DFT results

compound & symmetry & case & method & calculated VBM–CBM gap [eV] \\
\hline
cadmium(II) oxide & - & two-dimensional structure, biaxial in-plane strain ε = +2.4% & DFT-PBE & 0.00 \\
SnGeSeTe & No. 6 & -0.8% uniaxial deformation along [010] & HSE06@PBE & 0.62 \\